quartz (SiO2) (space group P3_221), Br on the O site
functional: DD-RSH-CAM
remark: a charge may not be stable; the host's gap may be too wide; this method missed its lab check
(+1/0) charge transition level above the VBM: 7.55 eV
(+1/0) charge transition level below the CBM: 3.37 eV
(0/-1) charge transition level above the VBM: 7.78 eV
(0/-1) charge transition level below the CBM: 3.14 eV

F_O in amorphous In-Ga-Zn-O (In:Ga:Zn = 3:1:1), at an O site with original In–O bond lengths of 2.06, 2.06 and 2.17 Å
functional: DD-PBE0
remark: a learned potential made the glass; not checked against measurements; one site in one model
reaction energy for filling the oxygen vacancy with ½F2 (charge state 0 → +1, Fermi level at the CBM, negative if favorable): -3.59 eV
reaction energy for filling the oxygen vacancy with ½F2 (charge state +2 → +1, Fermi level at the CBM, negative if favorable): -4.81 eV

amorphous Si3N4 with 4.3 NH2 and 4.3 NH per nm², HfCl4 adsorbed on a full inhibitor layer of CF3COOH (bound by CF3COOH + NH2* → C2O2F3* + NH3; 3.4 per nm²), 1.16 nm² cell, gas at 10 Pa
functional: transition-state theory on optB88-vdW//r2SCAN+rVV10
remark: not checked against measurements; one patch of a glass that a learned potential made; the slab has a lower form; with estimated vibrations
log₁₀ of the equilibrium fractional surface coverage of the undissociated molecule at 250 °C, reactions excluded: -5.0

Mo adatom on Rh(110)
functional: DFT (PBEsol)
nearest-neighbor Rh distance at the saddle point of the minimum-barrier hop: 2.32 angstrom
transition-state height above the clean surface's topmost atom, for the lowest-barrier hop: 0.95 angstrom
net Bader charge at the saddle point of the lowest-energy hopping path: 0.72 e
magnitude of the adatom's Hirshfeld spin moment at the transition state of the lowest-barrier hop: 0.00 μB

hydroxylated m-ZrO2(-111) (per nm²: 2.3 terminal OH, 2.3 μ-OH, 2.3 H2O), band of the free O-H stretch of hydrogen-bonded OH2 bonded to Zr (3 modes per cell), cell area 1.3 nm²
functional: r2SCAN+rVV10
remark: not checked against measurements
IR intensity per cell from the dynamic dipole normal to the surface: 0.6 km/mol

amorphous HfO2 with 6.7 OH per nm², trichloro(propyl)silane adsorbed, 1.19 nm² cell
functional: optB88-vdW//r2SCAN+rVV10
remark: not checked against measurements; includes a rearrangement of the surface; one patch of a glass that a learned potential made
adsorption energy for molecular (undissociated) adsorption, negative if favourable: -0.93 eV

amorphous In-Ga-Zn oxide (In:Ga:Zn = 5:1:6), O atom (bonded to 2 In and 2 Zn at 1.97 to 2.24 Å), defect-free, quenched sample 3
functional: r2SCAN with semicore states
remark: such values missed their lab check; a learned potential made the glass; the sign means little, as η is near 1
¹⁷O quadrupole coupling constant (C_Q): -2.12 MHz

aqueous-phase reaction Si(GeH3)(SiH3)(OH)-SiH3 + OH⁻ (Si–Si cleavage, SiGe cluster model), 3 extra explicit H2O, [etchant] = 1 M, associative pathway
functional: PBE0-D3(BJ)/SMD//B3LYP-D4
remark: this method missed its lab check
relative free energy of the product complex (PC) at 25 °C, with the sum of the isolated reactants set to zero: -75.2 kJ/mol